According to DFT (r2SCAN), an Ac1 Bi2 Li3(11-20) slab (#164) (slab thickness = 4.8 Å) has an electron affinity of 2.7 eV. According to DFT (PBEsol), Al2 B1 Ga1 Li4 Se8 (#5) (remark: doubtful: it relaxed to a cell whose proportions differ from the given one's by over 8%) has a hole mass (harmonic mean over directions) of 0.493 m_e and an energy of mixing from Li2AlBSe4 and Li2AlGaSe4 in the I-4 structure of 8.221 meV/atom. At the DFT (r2SCAN) level, a Co1 Cu1(11-20) slab (#166) (slab thickness = 5.0 Å) shows a mean distance to the nearest neighbour of 2.369 Å, a distance between the film's outermost nuclei of 3.623 Å and a shortest distance between two atoms of 2.320 Å. At the DFT (r2SCAN) level, the (010) surface plane of ZnP2 (zinc diphosphide) (#33) (slab thickness = 5.1 Å) (remark: doubtful) shows a work function of 5.0 eV. According to BEEF-vdW, Ag1 Cu5 Sn2 (#25) has a density of states within about 0.4 eV of the Fermi level of 0.267 states/eV per atom. At the MACE-MPA-0 (machine-learned potential) level, S8 Se1 Te1 Y8 (#2) shows a shear modulus (Hill average) of 32.07 GPa, a Young's modulus (Hill average) of 80.71 GPa, a highest zone-centre vibration of the computed cell of 286.4 cm⁻¹, an energy of mixing from Y4SeS4 and Y4TeS4 in the C2/m structure of 4.192 meV/atom, a Poisson's ratio (Hill average) of 0.259 and a longitudinal speed of sound in a polycrystal of 4.795 km/s. According to MACE-MPA-0 (machine-learned potential), a Sb(Sn) center (12-fold site) in Mn3 Se2 Sn2 (#166) (1 out of 8) has a substitution energy of 0.2 eV. At the r2SCAN+SOC level, an Au6 Ga1 Zn8(0001) slab (#148) (slab thickness = 10.7 Å) shows a work function of 4.4 eV. According to DFT (r2SCAN), a neutral v(O) center (site 1 of 2) in Ga1 Ge1 Ni2 O6 (#146) (40-atom host supercell, chemical potentials taken from the elemental phases) has a defect formation energy of 3.3 eV. At the DFT (r2SCAN) level, the (11-20) surface of AgCu3Al2 (P3m1) (5.5 Å film) (remark: doubtful: the cells may differ in a second way, such as a distortion that only some of them made, so their differences needn't come from the stated change) shows a work function of 4.3 eV. According to r2SCAN+rVV10, a two-dimensional structure of Hf1 Se3 Sn1 (#11) (2-layer-thick film) has an electron affinity of 4.8 eV. At the hybrid DFT (HSE06) level, the (010) surface of YSc2Hf3N6 (C2/m) (9.6 Å film) shows a density of states within about 0.2 eV of the Fermi level of 0.377 states/eV per atom.